Calculated properties

crystal	space group	case	method	remark	result
periclase (magnesium monoxide)	-	substitutional Nb impurity at the Mg site, charge +1, spin 1, about D4h symmetry, nucleus: Nb with 6 O at 2.11 to 2.18 Å, part of the defect and with the most spin	HSE06	not checked against measurements	⁹³Nb quadrupolar coupling constant (CQ) 57.1 MHz; EFG asymmetry (Vxx − Vyy)/Vzz 0.00
monoclinic hafnium(IV) oxide	P21/c	defect pair of a substitutional Ca impurity at the Hf site and a substitutional Nb impurity at the Hf site, charge -2, spin 1/2, about C1 symmetry, nucleus: Nb with 7 O at 1.95 to 2.27 Å, part of the defect and with the most spin	PBEsol on HSE06 geometries	not checked against measurements	⁹³Nb quadrupolar coupling constant (CQ) -99.0 MHz